DFT results

the CoIn₂Ni(110) surface (space group P4/mmm, #123) (4.4 Å film) was studied in GGA-PBEsol, where its electronic density of states near the Fermi level (within about 0.2 eV) equals 1.212 states/eV per atom, its DOS spin polarization near EF equals -41.68 % and its maximum spin magnetic moment on a single atom equals 1.210 μB.
the face-centered cubic platinum(111) surface (11.5 Å film) was studied in GGA-PBE, where its electronic density of states near the Fermi level (within about 0.2 eV) equals 2.080 states/eV per atom.
Within optB88-vdW, a sheet of NbSe₄W (space group Cm, #8) (2 layers) is found to have an electronic density of states near the Fermi level (within about 0.2 eV) of 0.562 states/eV per atom.
Within r²SCAN, a (001) film of Mo₅W₂ (about 10 Å thick ({411} on the underlying cubic axes), with Ru for the outermost Mo) is found to have an electronic density of states near the Fermi level (within about 0.2 eV) of 0.848 states/eV per atom.
Within LDA (VWN), the NbSi₄W(010) surface (space group P2₁/m, #11) (9.1 Å film) is found to have an electronic density of states near the Fermi level (within about 0.2 eV) of 0.568 states/eV per atom.
Within GGA-PBEsol, the CoMnP(010) surface (space group Pnma, #62) (3.4 Å film) is found to have an electronic density of states near the Fermi level (within about 0.2 eV) of 0.855 states/eV per atom, a DOS spin polarization near EF of -17.84 % and a maximum spin magnetic moment on a single atom of 2.966 μB.
The (0001) surface of Sr3CrN3 (space group P63/m) (7.9 Å film) was studied in GGA-PBE (remark: doubtful), where its electronic density of states near the Fermi level (within about 0.2 eV) equals 0.329 states/eV per atom.
Within r2SCAN+D3(BJ), PdSe₆Ta₂ (space group C2/m, #12) is found to have an electronic density of states near the Fermi level (within about 0.2 eV) of 0.134 states/eV per atom.